Computed values

We ran r2SCAN+rVV10 on a top Zr atom (originally bonded to already come out onto the surface, 6.4 Å from its site, and has 6 F) carrying 4 HCOO (the surface has 4 F fewer) on fluorinated ($\bar{1}$11)-oriented slab of monoclinic ZrO$_{2}$ with 18.0 × 10¹⁴ fluorine atoms per cm² (with surface reconstruction, 1.33 nm² surface cell) (remark: includes a rearrangement of the surface; the surface has many rebuilt forms, and lower ones may exist; the surface is metastable, as it has a lower form) and found that its Bader atomic charge of Zr is 2.81 e, its total Bader charge on the ligands is -2.69 e, its Zr atom outward displacement is -0.47 angstrom, its shortest zirconium–surface bond length is 2.07 angstrom and its remaining back-bond count of the Zr atom to the surface is 2.

When a top Zr atom (originally bonded to 6 F) carrying 2 CH3 (the surface has 2 F fewer) on amorphous ZrF$_{4}$ (a-ZrF$_{4}$) (cell area 1.39 nm²) is calculated with r2SCAN+rVV10 (remark: one site of one small amorphous model), the Bader atomic charge of Zr is 2.54 e, the total Bader charge on the ligands is -0.93 e, the Zr atom outward displacement is 0.16 angstrom, the shortest zirconium–surface bond length is 2.15 angstrom and the remaining back-bond count of the Zr atom to the surface is 5.